Computed values

## CrKO4Sr (space group Pnma, No. 62)
DFT-HSE06 results
max abs(m) in Cr atomic spheres: 0.76 μB